compound & space group & case & method & result \\
\hline
rhombohedral Ag$_{4}$AsF & R$\bar{3}$m & - & rSCAN & DOS near E$_{F}$ (about ±0.2 eV) 0.159 states/eV per atom \\
ZrSe$_{2}$ (zirconium(IV) selenide) & - & nanosheet & GGA-PBEsol & ionization potential (IP) 5.53 eV \\
monoclinic GaInAs$_{2}$ & Cm & Cm site ordering, fraction of unlike pairs = 61% & GGA-PBE & atomic volume 26.6 Å³/atom \\
orthorhombic CuFeRe$_{2}$ & Pmm2 & - & GGA-PBEsol & magnetization M 0.35 μB per atom \\